Calculated properties

compound & symmetry & system & method & remark & result \\
\hline
wurtzite aluminum nitride & P63mc & vacancy-vacancy pair (VN–VAl), in its lowest form at each charge & HSE06 & not checked against measurements & (-/2-) charge transition level above the VBM 2.49 eV; ∂(ε(-1/-2) − E_VBM)/∂P -17 meV/GPa; pressure coefficient of the (-1/-2) transition level relative to the conduction band, as depth below the CBM 61 meV/GPa \\
alpha-Si3N4 & P31c & interstitial Zn & r²SCAN with HSE06 band edges & a lower state may be missing; the host's gap may be too narrow & (2+/+) charge transition level above the VBM 2.75 eV; (2+/+) charge transition level below the CBM 3.39 eV; (+/0) charge transition level above the VBM 3.48 eV; (+/0) charge transition level below the CBM 2.65 eV \\